Simulation summary

Fe3SnGe in R-3m; r2SCAN; wavenumber shift per unit pressure of the highest-lying mode 5.1 cm-1/GPa; mode Grüneisen parameter γ(ω_max) 1.79; K 99 GPa